Calculated properties

Nb2PtAu (P4/mmm, no. 123) was studied in LDA (remark: without LO-TO splitting), where its top optical phonon equals 241 cm⁻¹. Within PBEsol, AlBNP (P3m1, no. 156) (+1.5% biaxial strain in the (0001) plane) is found to have an energy relative to the unstrained cell of 6.662 meV/atom and a mean in-plane stress, positive in tension of 6.119 GPa.